[PBE0-D3(BJ)/SMD//B3LYP-D4 with 12 explicit outer waters] the aqueous half-reaction [Cu(C2H3N3)(H2O)5]²⁺ + e⁻ ⇌ [Cu(C2H3N3)(H2O)2]⁺ + 3 H2O, ligand, in any protonation state: 1,2,4-triazole (remark: the method's mean absolute error on like measurements is 0.19 V; a structure keeps a stray imaginary mode): E⁰ vs. standard hydrogen electrode = 0.43 V
[PBE0-D3(BJ)/SMD//B3LYP-D4 with 12 explicit outer waters] aqueous half-reaction [Ce(C3H3O4)(OH)(H2O)6]²⁺ + H2O + e⁻ ⇌ [Ce(C3H2O4)(H2O)8]⁺, ligand, in any protonation state: malonate (remark: the method's mean absolute error on like measurements is 0.19 V): E⁰ vs. standard hydrogen electrode = 1.71 V
[PBE0-D3(BJ)/SMD//B3LYP-D4 with no outer waters] aqueous half-reaction [TiO(OH)3]⁻ + H2O + H⁺ + e⁻ ⇌ [Ti(OH)4(H2O)]⁻ (remark: the same calculation in ωB97M-V/SMD missed its lab check; the method's mean absolute error on like measurements is 0.38 V): E⁰ vs. standard hydrogen electrode = -0.96 V
[ωB97M-V/SMD//B3LYP-D4 with 12 explicit outer waters] aqueous half-reaction [Ru(OH)4(H2O)2] + e⁻ ⇌ [Ru(OH)4(H2O)2]⁻ (remark: the method's mean absolute error on like measurements is 0.19 V): E⁰ vs. standard hydrogen electrode = 0.35 V
[ωB97M-V/C-PCM//B3LYP-D4 with no outer waters] aqueous half-reaction [Pd(OH)6]²⁻ + 2 H⁺ + 2 e⁻ ⇌ [Pd(OH)4]²⁻ + 2 H2O (remark: the same calculation in ωB97M-V/SMD missed its lab check): E⁰ vs. standard hydrogen electrode = 1.37 V
[ωB97M-V/SMD//B3LYP-D4 with no outer waters and a literature proton hydration energy] aqueous half-reaction [MoO2Cl2(H2O)2] + e⁻ ⇌ [MoOCl2(OH)2(H2O)]⁻ (remark: this method missed its lab check; the method's mean absolute error on like measurements is 0.49 V): E⁰ vs. standard hydrogen electrode = 0.59 V
[ωB97M-V/C-PCM//B3LYP-D4 with no outer waters] addition of one electron and one H⁺ to [VOCl(H₂O)₄]⁺ to give [VCl(OH)(H₂O)₄]⁺ in aqueous solution (remark: the same calculation in ωB97M-V/SMD missed its lab check): E⁰ vs. standard hydrogen electrode = 0.59 V
[r²SCAN-D4/SMD//B3LYP-D4 with 12 explicit outer waters] aqueous half-reaction [Cu(C3H6NO2)(H2O)3]⁺ + e⁻ ⇌ [Cu(C3H6NO2)(H2O)] + 2 H2O, ligand, in any protonation state: L-alaninate (remark: the method's mean absolute error on like measurements is 0.30 V): E⁰ vs. standard hydrogen electrode = -0.18 V
[ωB97M-V/SMD//B3LYP-D4 with no outer waters] aqueous half-reaction [MoO3F2(H2O)]²⁻ + H⁺ + e⁻ ⇌ [MoOF2(OH)3]²⁻ (remark: this method missed its lab check; the method's mean absolute error on like measurements is 0.49 V): E⁰ vs. standard hydrogen electrode = 0.17 V
[PBE0-D3(BJ)/SMD//B3LYP-D4 with 12 explicit outer waters] aqueous half-reaction [Ru(OH)4(H2O)2] + H⁺ + e⁻ ⇌ [Ru(OH)3(H2O)3] (remark: the method's mean absolute error on like measurements is 0.19 V): E⁰ vs. standard hydrogen electrode = 0.53 V
[PBE0-D3(BJ)/SMD//B3LYP-D4 with 12 explicit outer waters] addition of one electron and one H⁺ to [MoO₂(OH)(H₂O)₃]⁺ to give [MoO(OH)₂(H₂O)₃]⁺ in aqueous solution (remark: the method's mean absolute error on like measurements is 0.19 V): E⁰ vs. standard hydrogen electrode = 0.20 V
[r²SCAN-D4/SMD//B3LYP-D4 with no outer waters and a literature proton hydration energy] aqueous half-reaction [Fe(C6H5N3)(H2O)5]³⁺ + e⁻ ⇌ [Fe(C6H5N3)(H2O)5]²⁺, ligand, in any protonation state: benzotriazole (remark: the same calculation in ωB97M-V/SMD missed its lab check; the method's mean absolute error on like measurements is 0.26 V): E⁰ vs. standard hydrogen electrode = 1.14 V
[PBE0-D3(BJ)/SMD//B3LYP-D4 with 12 explicit outer waters] aqueous half-reaction [MoO2F3(OH)]²⁻ + H⁺ + e⁻ ⇌ [MoOF3(OH)2]²⁻ (remark: the method's mean absolute error on like measurements is 0.19 V): E⁰ vs. standard hydrogen electrode = 0.20 V
[LC-ωPBE-D3(BJ)/SMD//B3LYP-D4 with no outer waters] the aqueous half-reaction [MoF(OH)3(H2O)2] + H⁺ + e⁻ ⇌ [MoF(OH)2(H2O)3] (remark: the same calculation in ωB97M-V/SMD missed its lab check; the method's mean absolute error on like measurements is 0.44 V): E⁰ vs. standard hydrogen electrode = -0.21 V
[r²SCAN-D4/SMD//B3LYP-D4 with no outer waters and a literature proton hydration energy] the aqueous half-reaction [Ti(H2O)7]⁴⁺ + e⁻ ⇌ [Ti(H2O)6]³⁺ + H2O (remark: the same calculation in ωB97M-V/SMD missed its lab check; the method's mean absolute error on like measurements is 0.26 V): E⁰ vs. standard hydrogen electrode = 1.68 V
[LC-ωPBE-D3(BJ)/SMD//B3LYP-D4 with no outer waters and a literature proton hydration energy] aqueous half-reaction [Cu(SO4)2(H2O)4]²⁻ + e⁻ ⇌ [Cu(SO4)2]³⁻ + 4 H2O, ligand, in any protonation state: sulfate (remark: the same calculation in ωB97M-V/SMD missed its lab check; the method's mean absolute error on like measurements is 0.44 V): E⁰ vs. standard hydrogen electrode = 0.37 V
[ωB97M-V/C-PCM//B3LYP-D4 with no outer waters and a literature proton hydration energy] the aqueous half-reaction [Ce(C2H4O2)(OH)(H2O)7]³⁺ + e⁻ ⇌ [Ce(C2H3O2)(H2O)7]²⁺ + H2O, ligand, in any protonation state: acetate (remark: the same calculation in ωB97M-V/SMD missed its lab check): E⁰ vs. standard hydrogen electrode = 2.74 V
[ωB97M-V/SMD//B3LYP-D4 with 12 explicit outer waters] aqueous half-reaction [Ru(NH3)4(H2O)2]³⁺ + e⁻ ⇌ [Ru(NH3)4(H2O)2]²⁺ (remark: the method's mean absolute error on like measurements is 0.19 V): E⁰ vs. standard hydrogen electrode = 0.20 V
[r²SCAN-D4/SMD//B3LYP-D4 with 12 explicit outer waters] the aqueous half-reaction [Ir(OH)3(H2O)3]⁺ + e⁻ ⇌ [Ir(OH)3(H2O)3] (remark: the method's mean absolute error on like measurements is 0.30 V): E⁰ vs. standard hydrogen electrode = 0.36 V
[ωB97M-V/C-PCM//B3LYP-D4 with no outer waters and a literature proton hydration energy] aqueous half-reaction [MoCl3(OH)(H2O)2] + e⁻ ⇌ [MoCl3(OH)(H2O)2]⁻ (remark: the same calculation in ωB97M-V/SMD missed its lab check): E⁰ vs. standard hydrogen electrode = 0.41 V
[r²SCAN-D4/SMD//B3LYP-D4 with 12 explicit outer waters] aqueous half-reaction [Cu(C5H5N)(H2O)4]²⁺ + e⁻ ⇌ [Cu(C5H5N)(H2O)2]⁺ + 2 H2O, ligand, in any protonation state: pyridine (remark: the method's mean absolute error on like measurements is 0.30 V): E⁰ vs. standard hydrogen electrode = 0.04 V
[LC-ωPBE-D3(BJ)/SMD//B3LYP-D4 with no outer waters] aqueous half-reaction [Sn(C6H4O2)(OH)2(H2O)2] + 2 H⁺ + 2 e⁻ ⇌ [Sn(C6H4O2)(H2O)2] + 2 H2O, ligand, in any protonation state: catecholate (remark: the same calculation in ωB97M-V/SMD missed its lab check; the method's mean absolute error on like measurements is 0.44 V): E⁰ vs. standard hydrogen electrode = 0.23 V
[LC-ωPBE-D3(BJ)/SMD//B3LYP-D4 with no outer waters and a literature proton hydration energy] aqueous half-reaction [Sn(C2O4)(OH)2(H2O)2] + 2 e⁻ ⇌ [Sn(C2O4)(OH)2]²⁻ + 2 H2O, ligand, in any protonation state: oxalate (remark: the same calculation in ωB97M-V/SMD missed its lab check; the method's mean absolute error on like measurements is 0.44 V): E⁰ vs. standard hydrogen electrode = -0.28 V
[LC-ωPBE-D3(BJ)/SMD//B3LYP-D4 with no outer waters] aqueous half-reaction [Mn(OH)4(H2O)2]⁻ + H⁺ + e⁻ ⇌ [Mn(OH)3(H2O)]⁻ + 2 H2O (remark: the same calculation in ωB97M-V/SMD missed its lab check; the method's mean absolute error on like measurements is 0.44 V; a structure keeps a stray imaginary mode): E⁰ vs. standard hydrogen electrode = 0.55 V
[LC-ωPBE-D3(BJ)/SMD//B3LYP-D4 with no outer waters] the aqueous half-reaction [MoO2Cl2(OH)]²⁻ + H2O + H⁺ + e⁻ ⇌ [MoCl2(OH)4]²⁻ (remark: the same calculation in ωB97M-V/SMD missed its lab check; the method's mean absolute error on like measurements is 0.44 V): E⁰ vs. standard hydrogen electrode = -0.02 V
[PBE0-D3(BJ)/SMD//B3LYP-D4 with 12 explicit outer waters] aqueous half-reaction [Cu(H2NSO3)(H2O)5]⁺ + e⁻ ⇌ [Cu(H2NSO3)(H2O)3] + 2 H2O, ligand, in any protonation state: sulfamate (remark: the method's mean absolute error on like measurements is 0.19 V): E⁰ vs. standard hydrogen electrode = 0.37 V
[LC-ωPBE-D3(BJ)/SMD//B3LYP-D4 with no outer waters] aqueous half-reaction [CrO3Cl2]²⁻ + H2O + 3 H⁺ + 3 e⁻ ⇌ [CrCl2(OH)3(H2O)]²⁻ (remark: the same calculation in ωB97M-V/SMD missed its lab check; the method's mean absolute error on like measurements is 0.44 V): E⁰ vs. standard hydrogen electrode = 1.33 V
[LC-ωPBE-D3(BJ)/SMD//B3LYP-D4 with no outer waters and a literature proton hydration energy] aqueous half-reaction [Mn(H2O)6]³⁺ + e⁻ ⇌ [Mn(H2O)6]²⁺ (remark: the same calculation in ωB97M-V/SMD missed its lab check; the method's mean absolute error on like measurements is 0.44 V): E⁰ vs. standard hydrogen electrode = 2.44 V
[r²SCAN-D4/SMD//B3LYP-D4 with no outer waters] cathodic reaction of [SnCl₂(OH)₃(H₂O)]⁻ with 2 H⁺ and 2 e⁻ to give [SnCl₂(OH)]⁻ and 3 H₂O in aqueous media (remark: the same calculation in ωB97M-V/SMD missed its lab check; the method's mean absolute error on like measurements is 0.26 V): E⁰ vs. standard hydrogen electrode = 0.29 V
[PBE0-D3(BJ)/SMD//B3LYP-D4 with 12 explicit outer waters] aqueous half-reaction [MoOCl2(H2O)3] + e⁻ ⇌ [MoCl2(OH)2(H2O)2]⁻ (remark: the method's mean absolute error on like measurements is 0.19 V): E⁰ vs. standard hydrogen electrode = -0.15 V
[PBE0-D3(BJ)/SMD//B3LYP-D4 with 12 explicit outer waters] the aqueous half-reaction [Cu(C5H7NO4)(H2O)3] + e⁻ ⇌ [Cu(C5H7NO4)(H2O)]⁻ + 2 H2O, ligand, in any protonation state: L-glutamate (remark: the method's mean absolute error on like measurements is 0.19 V): E⁰ vs. standard hydrogen electrode = 0.21 V
[PBE0-D3(BJ)/SMD//B3LYP-D4 with 12 explicit outer waters] aqueous half-reaction [VO2Cl(OH)]⁻ + H2O + e⁻ ⇌ [VOCl(OH)3]²⁻ (remark: the method's mean absolute error on like measurements is 0.19 V): E⁰ vs. standard hydrogen electrode = 0.10 V